compound	theory	remark	dielectric constant κ (static)
tin indium zinc oxide glass (Sn₀.₅₂In₀.₃₈Zn₀.₁O₁.₇₁)	r2SCAN	a learned potential made the glass	14.7